## hexagonal Y3Cu2Ag3 (P-62m, No. 189)
DFT (r2SCAN) results
yttrium 4d occupation number per atom: 2.2
yttrium 4d band centre (filled states only, Fermi level at zero): -2.11 eV
copper 3d occupation number per atom: 9.7
copper 3d band centre (filled states only, Fermi level at zero): -3.36 eV
silver 4d occupation number per atom: 9.8
silver 4d band centre (filled states only, Fermi level at zero): -5.15 eV

## V3Mo2Ru (Cmmm)
DFT (r2SCAN) results
ρλ figure of merit along the worst transport axis: 9.57 ×10⁻¹⁶ Ω m²